First-principles data

We ran AM05 on In2SiGeO7 (Cm) (remark: doubtful: it includes the strain energy of another functional's geometry) and found that its heat of formation is -1.93 eV atom⁻¹.
When Ta2Nb2CN3 (P-6m2) is calculated with PBE, the heat of formation is -0.83 eV atom⁻¹.
We ran SevenNet-0 (machine-learned potential) on Zr$_{2}$LaNaO$_{6}$ (P4/mmm, #123) and found that its heat of formation is -3.12 eV atom⁻¹.
We ran SevenNet-0 (machine-learned potential) on BiAu$_{2}$Ag (F$\bar{4}$3m, #216) and found that its heat of formation is 0.08 eV atom⁻¹.
We ran MACE-MPA-0 (machine-learned potential) on HgLu$_{2}$S$_{4}$ (Fd$\bar{3}$m, #227) and found that its heat of formation is -1.53 eV atom⁻¹.
When HfZr5N6 (C2/m) is calculated with MACE-MPA-0 (machine-learned potential), the heat of formation is -1.76 eV atom⁻¹.
When ordered SrBr$_{1.5}$I$_{0.5}$ (P$\bar{6}$m2, #187) is calculated with PET-OMAD-S+D3(BJ) (machine-learned potential), the heat of formation is -2.07 eV atom⁻¹.
We ran PET-OMAD-S (machine-learned potential) on PtTe (Fm$\bar{3}$m, #225) (remark: doubtful: it includes the strain energy of another functional's geometry) and found that its heat of formation is -0.12 eV atom⁻¹.
We ran rSCAN on Re₄SSeTe₆ (P3m1) (remark: doubtful: it includes the strain energy of another functional's geometry) and found that its heat of formation is 0.07 eV atom⁻¹.
We ran LAK on AlBNP (P3m1) and found that its heat of formation is -0.86 eV atom⁻¹.
We ran PBE on HfSnO4 (P2/c) and found that its heat of formation is -2.53 eV atom⁻¹.
When Sn$_{2}$CuAg (P4mm, #99) is calculated with PET-OMat-S (machine-learned potential) (remark: doubtful: it includes the strain energy of another functional's geometry), the heat of formation is 0.07 eV atom⁻¹.
We ran MACE-MPA-0 (machine-learned potential) on ReWSe$_{4}$ (P$\bar{6}$m2, #187) (remark: doubtful: it includes the strain energy of another functional's geometry) and found that its heat of formation is -0.30 eV atom⁻¹.
We ran PBE on Cd6S3Se2Te (P3m1) and found that its heat of formation is -0.59 eV atom⁻¹.
When Sn$_{4}$Ir$_{3}$Co (R3, #146) is calculated with r²SCAN (remark: doubtful: it includes the strain energy of another functional's geometry), the heat of formation is 0.02 eV atom⁻¹.
We ran PBEsol on Ca2IrO4 (Cmce) and found that its heat of formation is -2.09 eV atom⁻¹.